DFT (r2SCAN) run on Fe3CoPd2Ni6 (P4mm), +1.5% biaxial strain in the (110) plane finished: calculated electronic band gap = 0.0 eV
rMS-RPBEl run on Sn3SSe2Te3 (P3m1) (remark: doubtful: it includes the strain energy of another functional's geometry) finished: E_form = -0.1 eV atom⁻¹
SevenNet-0 (machine-learned potential) run on HgLi2AcBi2 (P-3m1) (remark: without LO-TO splitting) finished: top zone-centre optical mode = 222 cm^-1
GW (G0W0 from PBE) run on GaAlAs2 (P-4m2), +1.8% shear strain between [100] and [001] finished: calculated electronic band gap = 1.7 eV
DFT (r2SCAN) run on Ba3Ag3Cd2GaGe6 (F222) finished: DOS near E_F (about ±0.4 eV) = 0.257 states/eV per atom
PET-OMat-S (machine-learned potential) run on MoW6Al (R-3m) finished: K_0 = 262 GPa
DFT-PBEsol run on Sr3Al2O6 (R-3c) finished: conduction-band effective mass = 0.41 mₑ
PBEsol+DMFT run on CrFe5Al2 (I4/mmm), -2.4% uniaxial strain along [001] finished: largest paramagnetic-state d-shell local moment at long times = 1.981 Bohr magnetons, highest instantaneous on-site magnetic moment of the d electrons = 2.415 Bohr magnetons
rev-vdW-DF2 run on In2GaTeSe2 (Cm), -1% uniaxial strain along [100] finished: volume per atom = 30 Å3/atom
vdW-DF-cx run on SbAlO3 (R3m) (remark: doubtful: it includes the strain energy of another functional's geometry) finished: E_form = -2.3 eV atom⁻¹
DFT (r2SCAN) run on MgCd2Zn2O5 (P1), P1 order finished: E_form = -1.7 eV atom⁻¹
GFN1-xTB (tight binding) run on NbPt8 (I4/mmm) finished: volume per atom = 17 Å3/atom